First-principles data

## clean Ru(0001) vs. amorphous Ta2O5 with 4.7 OH/nm², initial uptake of tricarbonyl(trimethylenemethane)ruthenium after the inhibitor aniline (100 Pa; a full layer wherever it stays), precursor at 10 Pa
transition-state theory on optB88-vdW//r2SCAN+rVV10 (no better than guessing on published processes) results
remark: r2SCAN+rVV10 missed its lab check on sticking probabilities; first steps on ideal surfaces, not a film's selectivity; one patch of a glass that a learned potential made; the slab has a lower form; this approach missed its lab check on selectivity; uptake on Ru(0001) may be too high; uptake on Ta2O5 may be too low
log10(R_Ru(0001)/R_Ta2O5) for uptake at 250 °C: 22.1
log10(R_Ru(0001)/R_Ta2O5) for uptake at 350 °C: 19.3